First-principles data

Q: What does optB88-vdW//rev-vdW-DF2 give for the reaction 4 Ti(CH3)Cl3(g) + 3/2 (CH3)2NNH2(g) → TiN(s) + 3 TiCl4(g) + 1/2 HN(CH3)2(g) + CH3NCH2(g) + 2 CH3(g) + 2 CH4(g) + 1/2 NH3(g) (remark: this method missed its lab check, putting depositions too far uphill)?
A: The reaction energy without zero-point or thermal corrections is -1.84 eV, the free energy change of the reaction at 200 °C, 1 bar of each gas is -4.02 eV, the free energy change of the reaction at 300 °C, 1 bar of each gas is -4.41 eV and the free energy change of the reaction at 400 °C, 1 bar of each gas is -4.80 eV.